DFT results

Compound & Case & Method & Remark & Result \\
\hline
the reaction CH3CH2OH* → CH3CH2O* + H* on Mo(110) precovered with 8.9 Cl per nm² & 1.12 nm² cell & harmonic transition-state theory on r2SCAN+rVV10//rev-vdW-DF2 & the same calculation in rev-vdW-DF2 missed its lab check on clean surfaces' barriers; the layer rearranges into a higher form than its reference, and a lower one may exist & log10 of the reverse rate coefficient in s⁻¹ per surface site at 300 °C, for unit coverages of the reacting species 1.0 \\
bimolecular surface reaction of RhCl(CO)$_2$ and AlH$_2$ adsorbates to Rh(CO)$_2$ and AlH$_2$Cl adsorbates on the (111) face of rhodium & - & harmonic transition-state theory on RPBE//rev-vdW-DF2 & a bond is so stretched that an adsorbate may be little more than its pieces; a ligand is bound by another atom than usual; the barrier may be far too high, as the path may not begin at the reactant's lowest pose; only an estimate, as no saddle converged; further bonds break past the saddle & log10 of the reverse rate coefficient in s⁻¹ per surface site at 300 °C, for unit coverages of the reacting species -1.6 \\
reaction H2* → 2 H* on Si-terminated Mo3Si(110) precovered with 17.7 H per nm² & in-plane cell area 1.35 nm² & harmonic transition-state theory on optB88-vdW//rev-vdW-DF2 & the same calculation in rev-vdW-DF2 missed its lab check on clean surfaces' barriers; the layer rearranges into a higher form than its reference, and a lower one may exist; an adsorbed state may be short-lived; the search may have missed a lower arrangement of the layer & log10 of the reverse rate coefficient in s⁻¹ per surface site at 300 °C, for unit coverages of the reacting species 10.5 \\
SiH$_3$Cl* → SiH$_2$Cl* + H* step on Si-terminated NbSi$_2$(10$\bar{1}$2) at a CH$_3$O precoverage of 7.8 nm⁻² & in-plane cell area 1.53 nm² & harmonic transition-state theory on optB88-vdW//rev-vdW-DF2 & the same calculation in rev-vdW-DF2 missed its lab check on clean surfaces' barriers; the surface itself rearranges; the layer rearranges into a higher form than its reference, and a lower one may exist; the barrier may be far too high, as the top wasn't joined to the reactant; no saddle, as the path falls straight to the products & log10 of the reverse rate coefficient in s⁻¹ per surface site at 300 °C, for unit coverages of the reacting species 6.7; base-10 logarithm of the reaction probability per incident gas molecule at 300 °C, if not blocked by the layer -10.0 \\
elementary step SiH$_3$Cl* → SiH$_2$Cl* + H* on the Co/Si-terminated CoSi(100) surface precovered by 1.3 iPr-amd nm⁻² & 1.56 nm² cell, iPr-amd: N,N'-diisopropylacetamidinate & harmonic transition-state theory on r2SCAN+rVV10//rev-vdW-DF2 & the same calculation in rev-vdW-DF2 missed its lab check on clean surfaces' barriers; the slab's lower magnetic state isn't used & log10 of the reverse rate coefficient in s⁻¹ per surface site at 300 °C, for unit coverages of the reacting species 7.2; base-10 logarithm of the reaction probability per incident gas molecule at 300 °C, if not blocked by the layer 0.0 \\
loss of one Cl atom from adsorbed SiH$_2$Cl$_2$ to the Co/Si-terminated CoSi$_2$(110) surface, leaving SiH$_2$Cl* and Cl* & - & harmonic transition-state theory on RPBE//rev-vdW-DF2 & it probably has a faster way to split & log10 of the reverse rate coefficient in s⁻¹ per surface site at 300 °C, for unit coverages of the reacting species 0.9; log10 of the reactive sticking coefficient at 300 °C -12.2 \\
reaction Ru(cyclo[CH2CHCHCHCHCH])(cymene)* → Ru(cymene)* + cyclo[CH2CHCHCHCHCH]* on Ru(10-11) & cymene: p-cymene & harmonic transition-state theory on RPBE//rev-vdW-DF2 & only an estimate, as no saddle converged & log10 of the reverse rate coefficient in s⁻¹ per surface site at 300 °C, for unit coverages of the reacting species -0.4 \\
reaction AlCpI2* → AlCpI* + I* on Al/Cu-terminated η2-CuAl(001) (axes b < c < a) & - & harmonic transition-state theory on optB88-vdW//rev-vdW-DF2 & the same calculation in rev-vdW-DF2 missed its lab check on barriers; an adsorbate has partly split; the barrier may be too low, as DFT didn't follow the whole path & log10 of the reverse rate coefficient in s⁻¹ per surface site at 300 °C, for unit coverages of the reacting species 12.4 \\
SiH$_3$Cl* → SiH$_3$* + Cl* on NiSi(111) (Ni/Si-terminated) with 1.9 nm⁻² of preadsorbed N,N'-dimethylacetamidinate & 1.54 nm² cell, Me-amd: N,N'-dimethylacetamidinate & harmonic transition-state theory on rev-vdW-DF2 & this method missed its lab check on clean surfaces' barriers; the layer rearranges into a higher form than its reference, and a lower one may exist; the saddle has no imaginary mode on a rigid slab; the search may have missed a lower arrangement of the layer; a lower path, on which other bonds change too, may exist; the barrier may be too low, as DFT didn't follow the whole path; getting through the layer probably has a higher barrier & log10 of the reverse rate coefficient in s⁻¹ per surface site at 300 °C, for unit coverages of the reacting species -0.4 \\
bond-breaking step CH$_3$CH$_2$I* → CH$_2$CH$_2$I* + hydrogen adatom on iridium (111) with a preadsorbed CH$_2$CHCH$_2$ density of 2.9 nm⁻² & in-plane cell area 1.03 nm² & harmonic transition-state theory on RPBE//rev-vdW-DF2 & the layer rearranges into a higher form than its reference, and a lower one may exist; further bonds break past the saddle & log10 of the reverse rate coefficient in s⁻¹ per surface site at 300 °C, for unit coverages of the reacting species 13.1 \\
reaction Ru(acac)2(CO)2* → Ru(CH3C(O)CHC(CH2)O)(acac)(CO)2* + H* on Al/Ru-terminated RuAl(110) & acac: acetylacetonate & harmonic transition-state theory on RPBE//rev-vdW-DF2 & - & log10 of the reverse rate coefficient in s⁻¹ per surface site at 300 °C, for unit coverages of the reacting species 9.8; log10 of the reactive sticking coefficient at 300 °C -10.7 \\
Mo(NH)F$_4$* + H* → Mo(NH)F$_3$* + HF* on the Mo/N-terminated β-Mo$_2$N(001) surface & - & harmonic transition-state theory on r2SCAN+rVV10//rev-vdW-DF2 & the same calculation in rev-vdW-DF2 missed its lab check on barriers; a lower minimum than the products' lies just after the saddle; only an estimate, as no saddle converged & log10 of the reverse rate coefficient in s⁻¹ per surface site at 300 °C, for unit coverages of the reacting species 4.7 \\
reaction HfCp2N* → HfCpN* + (Cp)* on Hf/N-terminated HfN(100) & - & harmonic transition-state theory on r2SCAN+rVV10//rev-vdW-DF2 & the same calculation in rev-vdW-DF2 missed its lab check on barriers & log10 of the reverse rate coefficient in s⁻¹ per surface site at 300 °C, for unit coverages of the reacting species 9.7 \\
reaction SiH2Cl2* → SiH2Cl* + Cl* on Si-terminated IrSi(011) (axes b < a < c) precovered with 4.4 PF3 per nm² & in-plane cell area 1.57 nm² & harmonic transition-state theory on RPBE//rev-vdW-DF2 & - & log10 of the reverse rate coefficient in s⁻¹ per surface site at 300 °C, for unit coverages of the reacting species 2.1; base-10 logarithm of the reaction probability per incident gas molecule at 300 °C, if not blocked by the layer -24.1 \\
surface reaction Si$_2$H$_6$(ads) → 2 SiH$_3$(ads) on Si-terminated NiSi$_2$(111) with 5.2 CH$_2$CHCH$_2$ per nm² coadsorbed & in-plane cell area 1.15 nm² & harmonic transition-state theory on optB88-vdW//rev-vdW-DF2 & the same calculation in rev-vdW-DF2 missed its lab check on clean surfaces' barriers; the surface itself rearranges; the layer has a lower arrangement that the search missed; counts from the reactant's rearranged layer; the search may have missed a lower arrangement of the layer; no saddle, and the path may rise further & log10 of the reverse rate coefficient in s⁻¹ per surface site at 300 °C, for unit coverages of the reacting species -6.2 \\
reaction C2* → 2 C* on Si-terminated HfSi(210) (axes b < c < a) & - & harmonic transition-state theory on rev-vdW-DF2 & this method missed its lab check on barriers; the surface itself rearranges; the saddle has no imaginary mode on a rigid slab & log10 of the reverse rate coefficient in s⁻¹ per surface site at 300 °C, for unit coverages of the reacting species 6.2 \\